Computed values

## Ti2Co3NiAl6 (I4mm), at 3 GPa
HSE results
electronic density of states near the Fermi level (within about 0.4 eV): 0.328 states/eV per atom

## VCr$_2$ (Fd-3m, cubic)
r²SCAN results
electronic density of states near the Fermi level (within about 0.4 eV): 1.167 states/eV per atom
largest normal-mode wavenumber at the simulation cell's Brillouin-zone center: 464.9 cm^-1

## ScAlB$_4$ (P6/mmm, hexagonal), 1 + 1 superlattice
HSE results
electronic density of states near the Fermi level (within about 0.4 eV): 0.146 states/eV per atom

## Y$_3$ScO (Pm-3m, cubic)
r²SCAN results
electronic density of states near the Fermi level (within about 0.4 eV): 1.156 states/eV per atom

## Ti10AlGa (C2/m)
WC results
electronic density of states near the Fermi level (within about 0.4 eV): 1.308 states/eV per atom

## Ti$_6$HfNb$_2$In$_3$ (Cmmm, orthorhombic)
optB86b-vdW results
electronic density of states near the Fermi level (within about 0.4 eV): 1.212 states/eV per atom

## Ti$_2$ZnN (C2/m, monoclinic)
HISS results
electronic density of states near the Fermi level (within about 0.4 eV): 0.357 states/eV per atom

## In$_2$AlGaN$_3$As (Pm, monoclinic)
HSE results
electronic density of states near the Fermi level (within about 0.4 eV): 0.074 states/eV per atom
alloy formation enthalpy from the Pm parent compounds In$_2$Al$_2$N$_3$As and In$_2$Ga$_2$N$_3$As: -4.233 meV per atom

## NiRu$_3$Cu$_8$ (P-3m1, trigonal)
r²SCAN results
electronic density of states near the Fermi level (within about 0.4 eV): 0.699 states/eV per atom

## Ti2TaNbCu8 (C2/m), -2% biaxial strain in the (010) plane
r²SCAN results
electronic density of states near the Fermi level (within about 0.4 eV): 0.434 states/eV per atom
strain energy per atom: 12.36 meV per atom
mean biaxial stress (tension positive): -7.749 GPa

## Mg3HfZr2Ni6 (Immm)
r²SCAN results
electronic density of states near the Fermi level (within about 0.4 eV): 0.696 states/eV per atom
largest normal-mode wavenumber at the simulation cell's Brillouin-zone center: 306.6 cm^-1
alloy formation enthalpy from the Fm-3m parent compounds MgZrNi$_2$ and MgHfNi$_2$: 0.497 meV per atom

## ordered BaTeSe$_{0.5}$S$_{1.5}$ (Fmm2, orthorhombic)
r²SCAN results
electronic density of states near the Fermi level (within about 0.4 eV): 0.157 states/eV per atom
largest normal-mode wavenumber at the simulation cell's Brillouin-zone center: 231.7 cm^-1